{"compound": "SrBeGe2S6", "space_group": "P1", "method": "DFT (r2SCAN)", "total magnetic moment per atom [μB per atom]": 0.00}
{"compound": "strontium hexafluorogermanate (SrGeF6)", "space_group": "R-3m", "method": "hybrid DFT (HSE06)", "total magnetic moment per atom [μB per atom]": 0.00}
{"compound": "(SBrF2)(AsF6)", "space_group": "P2_1", "method": "r2SCAN+D4", "heat of formation [eV/atom]": -1.88}
{"compound": "NbV4O5", "space_group": "C2/m", "method": "r2SCAN+U", "computed E_gap [eV]": 0.75}